Simulation summary

ordered Ta₀.₂₅Nb₀.₇₅P (C2, No. 5), neutral niobium vacancy defect (Vac_Nb) (site 2 of 2), 32-atom cell
functional: DFT (PBEsol)
average outward displacement of the defect's nearest neighbors: -0.042 Å
largest host-atom relaxation distance: 0.077 Å

ordered In₀.₅Ga₀.₅N (P3m1, No. 156), neutral gallium vacancy defect (Vac_Ga) (site 2 of 2), 32-atom cell
functional: DFT (PBE)
average outward displacement of the defect's nearest neighbors: 0.276 Å
largest host-atom relaxation distance: 0.283 Å

CdFeO2 (R-3m), neutral Cd vacancy, 28-atom cell
functional: DFT (PBE)
average outward displacement of the defect's nearest neighbors: 0.126 Å
largest host-atom relaxation distance: 0.133 Å

sodium silver selenide (NaAgSe) (P4/nmm, No. 129), neutral sodium vacancy defect (Vac_Na), 24-atom cell
functional: DFT (LDA)
average outward displacement of the defect's nearest neighbors: -0.015 Å
largest host-atom relaxation distance: 0.065 Å

rhenium silver chloride (ReAg₂Cl₆) (R-3, No. 148), neutral silver antisite on the rhenium site (Ag_Re), 36-atom cell
functional: rVV10
remark: not the ground state
average outward displacement of the defect's nearest neighbors: 0.336 Å
largest host-atom relaxation distance: 0.968 Å

ordered In₀.₂Ga₀.₄Al₀.₄N (Cm, No. 8), neutral gallium vacancy defect (Vac_Ga) (site 2 of 2), 30-atom cell
functional: DFT (PBEsol)
average outward displacement of the defect's nearest neighbors: 0.215 Å
largest host-atom relaxation distance: 0.237 Å

indium gallium oxide (InGaO₃) (R-3, No. 148), neutral gallium vacancy defect (Vac_Ga), 40-atom cell
functional: DFT (PBEsol)
average outward displacement of the defect's nearest neighbors: 0.201 Å
largest host-atom relaxation distance: 0.281 Å

Ba4Ti2PtO10 (Cmce), neutral Ti vacancy, 34-atom cell
functional: DFT (PBE)
average outward displacement of the defect's nearest neighbors: 0.199 Å
largest host-atom relaxation distance: 0.615 Å

ordered In₀.₈Ga₀.₂As (R3m, No. 160), neutral indium vacancy defect (Vac_In) (site 2 of 4), 30-atom cell
functional: DFT (PBEsol)
average outward displacement of the defect's nearest neighbors: -0.417 Å
largest host-atom relaxation distance: 0.502 Å

Li4Na2HgPb (P4/mmm), neutral Li-on-Hg antisite, 32-atom cell
functional: DFT (r2SCAN)
average outward displacement of the defect's nearest neighbors: 0.079 Å
largest host-atom relaxation distance: 0.138 Å

calcium nitride (CaN₂) (I4/mmm, No. 139), neutral calcium vacancy defect (Vac_Ca), 24-atom cell
functional: DFT (r2SCAN)
average outward displacement of the defect's nearest neighbors: 0.038 Å
largest host-atom relaxation distance: 0.051 Å

Ga₆P₅As (P3m1, No. 156), neutral arsenic vacancy defect (Vac_As), 48-atom cell
functional: DFT (PBEsol)
average outward displacement of the defect's nearest neighbors: -0.219 Å
largest host-atom relaxation distance: 0.242 Å